InGaZnO4 (amorphous), Ga atom (bonded to 4 O; 2.42 Å from the defect) at interstitial H (charge +1; as a hydroxyl; nearest metals Zn at 2.3 Å, Ga at 2.4 Å, Zn at 2.8 Å, In at 3.0 Å and Ga at 3.1 Å) by r2SCAN meta-GGA (remark: not checked against measurements; a learned potential made the glass; the structure isn't a minimum in HSE06; includes a lasting rearrangement of the glass; without the cell's charged background, about 0.2 eV higher per unit of positive charge; with the core hole its sign may differ) → Ga 1s binding energy shift without final-state effects, relative to the Ga average in the defect-free film 0.10 eV, initial-state Ga 1s core-level shift (CLS) from the same atom's binding energy in the pristine structure 0.36 eV
amorphous Ga2O3, Ga atom (bonded to 5 O; 2.99 Å from the defect) at interstitial H (charge +1; as a hydroxyl; nearest metals Ga at 2.2 Å, Ga at 2.3 Å, Ga at 2.6 Å, Ga at 2.9 Å and Ga at 2.9 Å) by r2SCAN meta-GGA (remark: not checked against measurements; a learned potential made the glass; includes a lasting rearrangement of the glass; without the cell's charged background, about 0.2 eV higher per unit of positive charge; with the core hole its sign may differ) → Ga 1s binding energy shift without final-state effects, relative to the Ga average in the defect-free film 0.04 eV, initial-state Ga 1s core-level shift (CLS) from the same atom's binding energy in the pristine structure -0.26 eV
In-Ga-Zn oxide (amorphous, 1:3:2 metal atomic ratio), Ga atom (bonded to 5 O; 3.49 Å from the defect) at an O vacancy holding one H (charge +1; as H on metal; the missing O was bonded to 1 Ga and 3 Zn; nearest metals Ga at 1.7 Å, Zn at 2.1 Å, Zn at 2.1 Å, Zn at 2.3 Å and Ga at 3.0 Å) by r2SCAN meta-GGA (remark: not checked against measurements; a learned potential made the glass; without the cell's charged background, about 0.2 eV higher per unit of positive charge; with the core hole its sign may differ) → Ga 1s binding energy shift without final-state effects, relative to the Ga average in the defect-free film 0.07 eV, initial-state Ga 1s core-level shift (CLS) from the same atom's binding energy in the pristine structure 0.04 eV